Within r2SCAN ΔSCF on r2SCAN+rVV10 geometries, a W atom (in Cl4W; bonded to 4 Cl, and to 5 Ti of the surface) of the adsorbed product of the step WCl5 → WCl4* + Cl* on clean (0001) surface of titanium (coverage 0.84 per nm²) (remark: its lab check passed, but had no case like this; its calibration, in a metal, may not carry over; the product may have lower forms; less sure for a transition metal in a compound) is found to have a W 4f7/2 core-level binding energy relative to E_F (calibrated against one experimental peak) of 31.19 eV.

Within r2SCAN ΔSCF on r2SCAN+rVV10 geometries, a W atom (bonded to 4 N, and to N of the surface) of intact adsorbed W(NtBu)2(NMe2)2 on bare cubic TaN(100), distorted (coverage 0.65 per nm²) (remark: its lab check passed, but had no case like this; the thin slab distorts; the surface is metastable, as it has a lower form; the slab is probably too thin, so it may be 0.4 eV off; its calibration, in a metal, may not carry over; at best metastable, as a reacted form is lower; a bond of the surface opens; less sure for a transition metal in a compound) is found to have a W 4f7/2 core-level binding energy relative to E_F (calibrated against one experimental peak) of 32.88 eV.

Within r2SCAN ΔSCF on r2SCAN+rVV10 geometries, a surface W atom (bonded to H and 10 W; level with the adsorbate-free surface's top heavy atom) beside intact adsorbed (benzene)(1,3-cyclohexadiene)ruthenium on clean (110) surface of tungsten (coverage 0.88 per nm²) (remark: its lab check passed, but had no case like this; partly dissociated, with a bond stretched by over 18%) is found to have a W 4f7/2 core-level binding energy relative to E_F (calibrated against one experimental peak) of 31.21 eV, a W 4f7/2 relative binding energy (substrate line set to zero) of -0.18 eV, a W 4f7/2 initial-state shift vs. the substrate line of -0.03 eV and a final-state component of the W 4f7/2 CLS (referenced to the substrate line) of -0.15 eV.

Within RPBE ΔSCF on r2SCAN+rVV10 geometries, a W atom (in Cl4W; bonded to 4 Cl, and to 3 Rh of the surface) of the adsorbed product of the step WCl5 → WCl4* + Cl* on clean (111) surface of rhodium (coverage 1.01 per nm²) (remark: its lab check passed, but had no case like this; its calibration, in a metal, may not carry over; the product may have lower forms; less sure for a transition metal in a compound) is found to have a W 4f7/2 core-level binding energy relative to E_F (calibrated against one experimental peak) of 32.44 eV.

A W atom (in C4O4W; bonded to 4 C, and to 4 Cu of the surface) of the adsorbed product of the step W(CO)5* → W(CO)4* + CO* (earlier: W(CO)6 dissociates at its bond to CO) on clean (111) surface of copper (coverage 1.14 per nm²) was studied in RPBE ΔSCF on r2SCAN+rVV10 geometries (remark: its lab check passed, but had no case like this; its calibration, in a metal, may not carry over; the product may have lower forms; less sure for a transition metal in a compound), where its W 4f7/2 core-level binding energy relative to E_F (calibrated against one experimental peak) equals 30.80 eV.

A W atom (in Cl4W; bonded to 4 Cl, and to 4 Ta of the surface) of the adsorbed product of the step WCl5 → WCl4* + Cl* on clean (110) surface of tantalum (coverage 0.81 per nm²) was studied in PBEsol ΔSCF on r2SCAN+rVV10 geometries (remark: its lab check passed, but had no case like this; its calibration, in a metal, may not carry over; the product may have lower forms; less sure for a transition metal in a compound), where its W 4f7/2 core-level binding energy relative to E_F (calibrated against one experimental peak) equals 31.14 eV.

Within PBEsol ΔSCF on r2SCAN geometries, a W atom (bonded to 2 Al at 2.56 to 2.61 Å and 10 W at 2.64 to 3.25 Å; in the electrode's outer plane) in a stack of amorphous Al2O3 sandwiched between two W(110) electrodes (remark: atoms' shifts narrowly missed their lab check; one small model of the interface; the stack has a lower, rebuilt form) is found to have a W 4f7/2 BE (vs. E_F, calibrated to one measured line) of 30.53 eV, a W 4f CLS vs. mean BE inside the electrode of -0.61 eV, a W 4f BE shift due to initial-state effects, relative to the average BE inside the electrode of -0.55 eV and a final-state contribution to the W 4f core-level shift relative to the mean line inside the electrode of -0.06 eV.

A W atom (bonded to 2 O at 2.05 to 2.07 Å and 6 W at 2.69 to 3.23 Å; bonded to the added O; in the electrode's outer plane that the polarization points towards) at interstitial O (1.9 Å into the orthorhombic Hf0.5Zr0.5O2 from the electrode's outer plane that the polarization points towards) in a stack of orthorhombic Hf0.5Zr0.5O2 between W(001) electrodes with 6.0 more O per nm² was studied in LAK ΔSCF on r2SCAN geometries (remark: atoms' shifts narrowly missed their lab check; one small model of the interface; the stack has a lower, rebuilt form; includes a wider rearrangement of the stack), where its W 4f7/2 BE (vs. E_F, calibrated to one measured line) equals 31.50 eV and its W 4f core-electron binding energy (CEBE) minus its mean inside the electrode without the defect equals 0.46 eV.

An added W atom (bonded to 6 O at 1.82 to 2.49 Å; 6.0 Å into the amorphous InGaZnO4 from the interface) at W on Ga's site with added H (charge +3; spin moment 1 μB; 6.8 Å into the amorphous InGaZnO4 from the interface) in a stack of amorphous SiO2 on amorphous InGaZnO4 was studied in HSE06 ΔSCF (remark: atoms' shifts narrowly missed their lab check; one small model of the interface; the mean of any spin-split line; includes a wider rearrangement of the stack; an unsure alignment), where its W 4f7/2 core-electron binding energy (CEBE) relative to E_v of amorphous InGaZnO4, after one-point calibration to experiment equals 32.85 eV.

A W atom (in F5W; bonded to 5 F, and to Pt of the surface) of the adsorbed product of the step WF6 → WF5* + F* on clean (111) surface of platinum (coverage 0.94 per nm²) was studied in r2SCAN ΔSCF on r2SCAN+rVV10 geometries (remark: its lab check passed, but had no case like this; the program warned about the relaxation's electronic state; its calibration, in a metal, may not carry over; the product may have lower forms; less sure for a transition metal in a compound), where its W 4f7/2 core-level binding energy relative to E_F (calibrated against one experimental peak) equals 34.71 eV.